{"compound": "Sc3Se2S", "space_group": "#71", "system": "-1% [001] uniaxial strain", "method": "r2SCAN", "remark": "without LO-TO splitting", "highest Γ-point phonon frequency [cm-1]": 365}